According to SevenNet-0 (machine-learned potential), IrCuAl4 (space group #97) has an elastic stiffness coefficient c44 of 8.43 GPa, a Poisson's ratio from the Hill-averaged bulk and shear moduli of 0.452, a polycrystalline longitudinal elastic wave velocity vl of 4.353 km s⁻¹, a polycrystalline shear wave velocity of 1.291 km s⁻¹ and a Debye characteristic temperature from elastic data of 176.3 K.
At the PET-OMat-S (machine-learned potential) level, PtCuAl2 (space group #123) shows an elastic stiffness coefficient c44 of 70.94 GPa.
At the GGA-PBEsol level, Li4TaBiNb2O12 (space group #146) shows an elastic stiffness coefficient c44 of 81.65 GPa, a Poisson's ratio from the Hill-averaged bulk and shear moduli of 0.230, a polycrystalline longitudinal elastic wave velocity vl of 6.009 km s⁻¹, a polycrystalline shear wave velocity of 3.557 km s⁻¹ and a Debye characteristic temperature from elastic data of 531.5 K.
At the GGA-PBE level, Co3Fe (space group #221) shows an elastic stiffness coefficient c44 of 129.3 GPa, a largest local spin magnetic moment μ_spin of 2.635 Bohr magnetons, a Poisson's ratio from the Hill-averaged bulk and shear moduli of 0.313, a polycrystalline longitudinal elastic wave velocity vl of 6.044 km s⁻¹, a polycrystalline shear wave velocity of 3.155 km s⁻¹ and a Debye characteristic temperature from elastic data of 470.4 K.
According to GGA-PBEsol, ordered SrHf0.5Ti0.5O3 (space group #99) has an elastic stiffness coefficient c44 of 83.24 GPa and a frequency of the highest optical mode at Γ in the computed cell of 823.9 cm⁻¹.
According to PET-OMat-S (machine-learned potential), ordered AgBiSe0.5S1.5 (space group #166) has an elastic stiffness coefficient c44 of 9.64 GPa, a frequency of the highest optical mode at Γ in the computed cell of 223.3 cm⁻¹, a Poisson's ratio from the Hill-averaged bulk and shear moduli of 0.382, a polycrystalline longitudinal elastic wave velocity vl of 3.252 km s⁻¹, a polycrystalline shear wave velocity of 1.422 km s⁻¹ and a Debye characteristic temperature from elastic data of 167.4 K.
At the SevenNet-0 (machine-learned potential) level, LaSi2NbO8 (space group #119) shows an elastic stiffness coefficient c44 of 39.62 GPa, a Poisson's ratio from the Hill-averaged bulk and shear moduli of 0.357, a polycrystalline longitudinal elastic wave velocity vl of 7.138 km s⁻¹, a polycrystalline shear wave velocity of 3.369 km s⁻¹ and a Debye characteristic temperature from elastic data of 490.7 K.
According to PET-OMAD-S+D3(BJ) (machine-learned potential), In2CTe (space group R3m) has an elastic stiffness coefficient c44 of 5.65 GPa, a Poisson's ratio from the Hill-averaged bulk and shear moduli of 0.361, a polycrystalline longitudinal elastic wave velocity vl of 3.646 km s⁻¹, a polycrystalline shear wave velocity of 1.702 km s⁻¹ and a Debye characteristic temperature from elastic data of 199.3 K.
At the PET-OMat-S (machine-learned potential) level, In2Te5 (space group #87) shows an elastic stiffness coefficient c44 of 16.23 GPa, a frequency of the highest optical mode at Γ in the computed cell of 178.7 cm⁻¹, a Poisson's ratio from the Hill-averaged bulk and shear moduli of 0.138, a polycrystalline longitudinal elastic wave velocity vl of 2.470 km s⁻¹, a polycrystalline shear wave velocity of 1.601 km s⁻¹ and a Debye characteristic temperature from elastic data of 157.0 K.
According to SevenNet-l3i5+D3(BJ) (machine-learned potential), CuGaPCl (space group R3m) has an elastic stiffness coefficient c44 of 20.14 GPa, a Poisson's ratio from the Hill-averaged bulk and shear moduli of 0.317, a polycrystalline longitudinal elastic wave velocity vl of 4.787 km s⁻¹, a polycrystalline shear wave velocity of 2.476 km s⁻¹ and a Debye characteristic temperature from elastic data of 305.9 K.
According to MACE-MPA-0 (machine-learned potential), NbWC (space group #156) has an elastic stiffness coefficient c44 of 43.90 GPa, a Poisson's ratio from the Hill-averaged bulk and shear moduli of 0.377, a polycrystalline longitudinal elastic wave velocity vl of 5.225 km s⁻¹, a polycrystalline shear wave velocity of 2.326 km s⁻¹ and a Debye characteristic temperature from elastic data of 331.1 K.
At the rigid-ion Morse (force field) level, MgZn5O6 (space group #157) shows an elastic stiffness coefficient c44 of 42.44 GPa, a Poisson's ratio from the Hill-averaged bulk and shear moduli of 0.381, a polycrystalline longitudinal elastic wave velocity vl of 6.070 km s⁻¹, a polycrystalline shear wave velocity of 2.664 km s⁻¹ and a Debye characteristic temperature from elastic data of 394.4 K.
At the SevenNet-l3i5 (machine-learned potential) level, Cs2CdF4 (space group #139) shows an elastic stiffness coefficient c44 of 10.05 GPa, a Poisson's ratio from the Hill-averaged bulk and shear moduli of 0.307, a polycrystalline longitudinal elastic wave velocity vl of 3.181 km s⁻¹, a polycrystalline shear wave velocity of 1.679 km s⁻¹ and a Debye characteristic temperature from elastic data of 198.7 K.
According to MACE-MPA-0 (machine-learned potential), ordered InP0.8As0.2 (space group #119) has an elastic stiffness coefficient c44 of 36.79 GPa, a Poisson's ratio from the Hill-averaged bulk and shear moduli of 0.320, an empirical Vickers hardness estimate of 4.067 GPa, a polycrystalline longitudinal elastic wave velocity vl of 4.644 km s⁻¹, a polycrystalline shear wave velocity of 2.391 km s⁻¹ and a Debye characteristic temperature from elastic data of 264.9 K.
At the PET-OMat-S (machine-learned potential) level, WRuAl (space group #189) shows an elastic stiffness coefficient c44 of 76.18 GPa and a frequency of the highest optical mode at Γ in the computed cell of 446.2 cm⁻¹.
At the PET-MAD-S 1.6 (machine-learned potential) level, HfNb2CN2 (space group #164) shows an elastic stiffness coefficient c44 of 142.3 GPa.